{"formula": "WSe2/MoSe2 bilayer", "xc": "r2SCAN+rVV10 with HSE06 band edges", "remark": "this method failed a lab check: barrier for holes", "valence band lineup (MoSe2 measured from WSe2) [eV]": -0.351}
{"formula": "P63mc BeO(10-10) on P42/mnm TiO2(110), fit 3", "xc": "r2SCAN+rVV10 with HSE06 band edges", "valence band lineup (BeO measured from TiO2) [eV]": -0.280, "conduction band lineup (BeO measured from TiO2) [eV]": 5.94}
{"formula": "cubic TiN(100) on top of cubic PrN(100)", "xc": "r2SCAN+rVV10 with HSE06 band edges", "remark": "this method failed a lab check: a barrier's change between two metals on one substrate; 4f levels left out", "Φ_Bn [eV]": -0.468, "Φ_Bp [eV]": 0.886}
{"formula": "hexagonal CuScO2(10-10) with a cubic Au(100) overlayer", "xc": "r2SCAN+rVV10", "remark": "this method failed a lab check: work of separation", "interfacial work of separation [J/m2]": 0.958}
{"formula": "junction between Hg0.125Zn0.5625Cd0.3125Se0.4375Te0.5625 and Zn0.75Mg0.25S0.125Te0.875, (001) orientation, at the in-plane lattice constant of ZnTe", "xc": "HSE06+SOC", "conduction band lineup (Zn0.75Mg0.25S0.125Te0.875 measured from Hg0.125Zn0.5625Cd0.3125Se0.4375Te0.5625) [eV]": 0.797, "valence band lineup (Hg0.125Zn0.5625Cd0.3125Se0.4375Te0.5625 measured from Zn0.75Mg0.25S0.125Te0.875) [eV]": 0.0183, "calculated band gap E_g of Hg0.125Zn0.5625Cd0.3125Se0.4375Te0.5625 [eV]": 1.25, "calculated band gap E_g of Zn0.75Mg0.25S0.125Te0.875 [eV]": 2.06}
{"formula": "(110)-oriented chalcopyrite ZnSiAs2 surface", "xc": "r2SCAN+rVV10", "E_vac − E_VBM [eV]": 5.38}
{"formula": "monoclinic SrSiO3(11-1) with an InSe(0001) [P6_3/mmc] overlayer, fit 2", "xc": "r2SCAN+rVV10 with HSE06 band edges", "valence band lineup (InSe measured from SrSiO3) [eV]": 2.90, "conduction band lineup (InSe measured from SrSiO3) [eV]": -2.44}
{"formula": "orthorhombic TaVO5(010) with a tetragonal NbP(101) overlayer", "xc": "r2SCAN+rVV10", "remark": "this method failed a lab check: work of separation", "interfacial work of separation [J/m2]": 1.83}
{"formula": "trigonal NiTe2(0001) on top of rhombohedral CaCO3(0001)", "xc": "r2SCAN+rVV10 with HSE06 band edges", "remark": "this method failed a lab check: a barrier's change between two metals on one substrate", "Φ_Bn [eV]": 4.24, "Φ_Bp [eV]": 2.89}
{"formula": "hexagonal WC(10-10) with a hexagonal AuSn(10-10) overlayer", "xc": "r2SCAN+rVV10", "interfacial work of separation [J/m2]": 1.92, "shortest interatomic distance across the interface [Å]": 2.12, "contact potential difference (CPD) [eV]": -1.08}
{"formula": "a-Y0.6B0.4O1.5/4H-SiC insulator-semiconductor interface", "xc": "r2SCAN with hybrid band edges", "remark": "a learned potential made the glass; this method failed a lab check: barrier for electrons", "CBO (Y0.6B0.4O1.5 relative to 4H-SiC) [eV]": 1.28}
{"formula": "Hg0.1875Cd0.8125S0.5Se0.5/Zn0.5Mg0.5Te on ZnTe(110)", "xc": "HSE06+SOC", "conduction band lineup (Zn0.5Mg0.5Te measured from Hg0.1875Cd0.8125S0.5Se0.5) [eV]": 1.78, "valence band lineup (Hg0.1875Cd0.8125S0.5Se0.5 measured from Zn0.5Mg0.5Te) [eV]": -0.621, "calculated band gap E_g of Hg0.1875Cd0.8125S0.5Se0.5 [eV]": 1.25, "calculated band gap E_g of Zn0.5Mg0.5Te [eV]": 2.40}
{"formula": "MgBr2/Mo0.75W0.25Se2 bilayer", "xc": "r2SCAN+rVV10 with HSE06 band edges", "conduction band lineup (MgBr2 measured from Mo0.75W0.25Se2) [eV]": 1.59}
{"formula": "junction between β-Al0.25In0.5Ga1.25O3 and β-Al0.5In0.25Ga1.25O3, (010) orientation, at the in-plane lattice constant of β-Ga2O3", "xc": "a dielectric-dependent hybrid+SOC", "remark": "this method failed a lab check: barrier for holes", "valence band lineup (β-Al0.25In0.5Ga1.25O3 measured from β-Al0.5In0.25Ga1.25O3) [eV]": 0.0551}
{"formula": "orthorhombic K2SO4(100) with a hexagonal MoS2(0001) overlayer", "xc": "r2SCAN+rVV10", "interfacial work of separation [J/m2]": 0.183, "shortest interatomic distance across the interface [Å]": 3.26, "interfacial dipole energy [eV]": 0.213}
{"formula": "cubic RuGe(100) with a cubic TmN(100) overlayer", "xc": "r2SCAN+rVV10 with HSE06 band edges", "remark": "4f levels left out", "valence band lineup (TmN measured from RuGe) [eV]": -0.743, "conduction band lineup (TmN measured from RuGe) [eV]": -0.358}
{"formula": "PdCoO2 on Si(001)", "xc": "DFT (r2SCAN)", "interfacial energy [J/m2]": -4.73}
{"formula": "cubic NbN(100) with a hexagonal YCu5(10-10) overlayer", "xc": "r2SCAN+rVV10", "interfacial work of separation [J/m2]": 2.38, "shortest interatomic distance across the interface [Å]": 2.02, "contact potential difference (CPD) [eV]": 0.367}
{"formula": "cubic La(111) on top of cubic BaS(100)", "xc": "r2SCAN+rVV10 with HSE06 band edges", "remark": "this method failed a lab check: a barrier's change between two metals on one substrate", "Φ_Bn [eV]": 0.222, "Φ_Bp [eV]": 2.84}
{"formula": "P-3m1 Ta2C(01-11) on P-4m2 InGaSb2(100) [zincblende (110)]", "xc": "r2SCAN+rVV10", "shortest interatomic distance across the interface [Å]": 2.17, "interfacial dipole energy [eV]": 0.107}
{"formula": "cubic BN(110) with a tetragonal SrO2(001) overlayer", "xc": "r2SCAN+rVV10 with HSE06 band edges", "valence band lineup (SrO2 measured from BN) [eV]": 1.88, "conduction band lineup (SrO2 measured from BN) [eV]": 0.794}
{"formula": "I41/amd YSi2(103) on P63/mmc MnTe(10-12)", "xc": "r2SCAN+rVV10", "shortest interatomic distance across the interface [Å]": 2.61, "interfacial dipole energy [eV]": -0.0393}
{"formula": "rhombohedral CsGeI3(11-20) with an orthorhombic CsCuO(100) overlayer", "xc": "r2SCAN+rVV10 with HSE06 band edges", "valence band lineup (CsCuO measured from CsGeI3) [eV]": 0.475, "conduction band lineup (CsCuO measured from CsGeI3) [eV]": 1.59}
{"formula": "cubic HfIr3(111) on top of rhombohedral NaScO2(0001)", "xc": "r2SCAN+rVV10 with HSE06 band edges", "remark": "this method failed a lab check: a barrier's change between two metals on one substrate", "Φ_Bn [eV]": 4.98, "Φ_Bp [eV]": 0.805}
{"formula": "a-GeO2/4H-SiC insulator-semiconductor interface", "xc": "DFT (r2SCAN)", "remark": "a learned potential made the glass", "density ρ of the insulating film [g/cm^3]": 3.56, "ε_inf (insulator)": 2.55}
{"formula": "orthorhombic Pd7Se4(010) with a cubic Cu(100) overlayer", "xc": "r2SCAN+rVV10", "interfacial work of separation [J/m2]": 2.64, "shortest interatomic distance across the interface [Å]": 2.48, "contact potential difference (CPD) [eV]": -0.390}
{"formula": "cubic GaN(110) with a cubic Li(100) overlayer", "xc": "r2SCAN+rVV10", "remark": "this method failed a lab check: work of separation", "interfacial work of separation [J/m2]": 2.24}
{"formula": "cubic Si(110) with an orthorhombic ZrGeTe4(010) overlayer", "xc": "r2SCAN+rVV10 with HSE06 band edges", "valence band lineup (ZrGeTe4 measured from Si) [eV]": 0.106, "conduction band lineup (ZrGeTe4 measured from Si) [eV]": -0.371}
{"formula": "cubic VFeSb(110) with a cubic Li3NbO4(110) overlayer", "xc": "r2SCAN+rVV10 with HSE06 band edges", "valence band lineup (Li3NbO4 measured from VFeSb) [eV]": -3.56, "conduction band lineup (Li3NbO4 measured from VFeSb) [eV]": 0.476}
{"formula": "P42/mnm MoO2(100) on R-3m CuInO2(11-20)", "xc": "r2SCAN+rVV10 with HSE06 band edges", "remark": "this method failed a lab check: a barrier's change between two metals on one substrate", "Φ_Bn [eV]": 0.662, "Φ_Bp [eV]": 1.02}
{"formula": "Ru2Si on InAlAs2(110)", "xc": "DFT (r2SCAN)", "interfacial energy [J/m2]": 1.16}
{"formula": "trigonal Li2CeN2(0001) with a hexagonal Co(0001) overlayer", "xc": "r2SCAN+rVV10", "shortest interatomic distance across the interface [Å]": 2.65, "interfacial dipole energy [eV]": 2.40}